First-principles data

r2SCAN+U predicts that CuMnAsO6 [P-31c] has a ρλ along the worst axis of 161 ×10⁻¹⁶ Ω m² and a charge-current spin polarization Pj of 100 %.
r2SCAN+U+rVV10 predicts that RbLiFe2Cl6 [P1] has a magnetic moment of 0.00 μ_B/atom.
r2SCAN predicts that Fe2Ni7Zn2 intermetallic [P-1, triclinic] has a Fe–Fe nearest-neighbor distance of 2.38 Å, a NN Fe–Ni separation of 2.44 Å, a Ni–Ni nearest-neighbor distance of 2.44 Å and a NN Ni–Zn separation of 2.47 Å.
r2SCAN predicts that Cs3P6N11 [P4132, cubic] has a heat of formation of -0.77 eV/atom.
r2SCAN+rVV10 predicts that Ba2MgIn2Bi4 intermetallic [C2/m, monoclinic] has a R at λ = 450 nm of 47 %, a R at λ = 550 nm of 49 %, a R at λ = 633 nm of 47 % and a R at λ = 650 nm of 47 %.
r2SCAN predicts that Mg2CuSn intermetallic [P21/m, monoclinic] has an atomic volume of 19.6 Å³/atom.
r2SCAN predicts that La6FeIn2 [P-62m] has a theoretical VBM–CBM gap of 0.00 eV.
r2SCAN predicts that Ra2Eu(BO3)2 [C2/m, monoclinic] has an intraband plasma frequency of 0.34 eV, a Fermi velocity vF (rms) of 1.50 ×10⁵ m/s, a min. plasma freq. of 0.30 eV, a maximum plasma energy ħω_p of 0.38 eV and a charge-current spin polarization Pj of 96 %.